AM05 run on Li3Y2ScS3Te3 (space group P31m, no. 157) finished: mh* (harmonic average over directions) = 0.353 m_e
r2SCAN+SOC run on MgTi2Ir (space group Fm-3m, no. 225) finished: computed energy gap = 0.0 eV
PET-OMat-S (machine-learned potential) run on RhAl3 (space group Pmmn, no. 59) finished: V/N = 15 Å³ per atom
rVV10 run on InSbSeTe2 (space group C2/m, no. 12), cell parameters taken from BiSbSeTe2 (remark: doubtful: the gap is so narrow that the bands may be crossed or inverted) finished: computed smallest direct gap = 0.193 eV
HISS+SOC run on Sc3Se2S2 (space group C2/m), +1% biaxial strain in the (001) plane finished: V/N = 21 Å³ per atom
PET-OMat-S+D3(BJ) (machine-learned potential) run on In3GaSe3S (space group R3m), at 2 GPa finished: V/N = 26 Å³ per atom
DFT-r2SCAN run on Mg2Hg2Se3Te (space group R3m) finished: V/N = 30 Å³ per atom
DFT-PBEsol run on WRh2 (space group Cmcm, no. 63) finished: minimum optical phonon frequency ω_min at the Γ point (imaginary modes negative) = 95.31 1/cm